Within rev-vdW-DF2, the band of the O-H stretch of weakly hydrogen-bonded OH bonded to Si (2 modes per cell) at the reacting site before the step B-O-H* + HfCl4 → B-O-HfCl3* + HCl (earlier: BCl3 binds at O-H and loses Cl as HCl, then H2O replaces the grafted group's Cl with OH, releasing HCl (twice)) on hydroxylated α-cristobalite SiO2(101) (single silanols, 4.9 OH/nm²) (supercell cross-section 1.6 nm²) is found to have a mean length of the stretching bonds of 0.977 Å.